First-principles data

Compound; Space group; System; Functional; Result
GaN; -; complex of a tin dopant on a gallium site and a gallium monovacancy (SnGa–VGa), charge q = 0, electron spin 1, symmetry ≈ Cs; r2SCAN on HSE06 geometries; "total gallium spin population -0.03 electrons; total nitrogen spin population 2.03 electrons; total tin spin population 0.00 electrons"
beta-Ga2O3; C2/m; Rh on Ga's site, charge +1, spin 1/2, on the Ga site with 6 O at a mean 2.00 Å, about Cs symmetry; PBEsol on HSE06 geometries; "total gallium spin population 0.01 electrons; total oxygen spin population 0.43 electrons; total rhodium spin population 0.56 electrons"
InGaZnO4; No. 10; complex of a lithium dopant on a zinc site and a zinc-on-gallium antisite (LiZn–ZnGa), Ga and Zn arranged in rows, defect charge -1, total spin 1/2, approximate point group C1; HSE06; "total gallium spin population 0.00 electrons; total indium spin population 0.00 electrons; total lithium spin population -0.01 electrons; total oxygen spin population 1.01 electrons; total zinc spin population 0.00 electrons"